Formula  System  Functional  Result
the reactant complex of the gas-phase protolysis ScCl2F + HF → ScClF2 + HCl  singlet  ωB97X-D3(BJ)  scandium–chlorine distance for the bond that the reaction cleaves 2.37 Å; Sc-Cl Mayer bond order (bond broken by the reaction) 0.83; hydrogen–fluorine distance for the bond that the reaction cleaves 0.97 Å; H-F Mayer bond order (bond broken by the reaction) 0.81; Sc–F distance (bond formed in the reaction) 2.20 Å; Mayer bond index of the Sc-F bond that the reaction creates 0.29
homogeneous gas reaction in which ScBr<sub>3</sub> and SiCl(CH<sub>3</sub>)<sub>3</sub> swap ligands to yield ScBr<sub>2</sub>Cl and SiBr(CH<sub>3</sub>)<sub>3</sub>  -  ωB97X-D3(BJ)  d(Sc–Cl) of the new bond in the first product 2.26 Å; Sc–Cl Mayer bond order in the first product (new bond) 1.11; Hirshfeld atomic charge of scandium in product 1 0.63 e; length of the newly formed Si–Br bond in the second product 2.24 Å; Mayer bond order of the second product's new silicon–bromine bond 1.06; Hirshfeld charge of the silicon atom in the second product 0.37 e